At the r2SCAN+rVV10 with HSE06 band edges level, Si on N's site in C9H5N3 [P21/c] (site 4e at 0.38 0.04 0.66) shows a no. of unpaired e⁻ (charge +1) of 0.00 and a no. of unpaired e⁻ (charge 0) of 1.
At the r2SCAN level, ZrNi4Sn (100) [F-43m] (half a plane of Zr termination above 2 Ni) shows an average surface stress (fxx + fyy)/2 (positive in tension) of 1.9 N/m.